AgAsN2 [I-42d, #122]
functional: DFT (r2SCAN)
cell volume per atom: 13 Å3/atom

W3V2Ta2 [R-3m, #166]
functional: DFT (r2SCAN)
cell volume per atom: 16 Å3/atom

RbCsGeCl4 [I4mm, #107], under uniaxial strain of +2% in the [110] direction
functional: DFT (PBEsol)
cell volume per atom: 32 Å3/atom

PbSrN2 [I-42d, #122]
functional: DFT (PBEsol)
cell volume per atom: 18 Å3/atom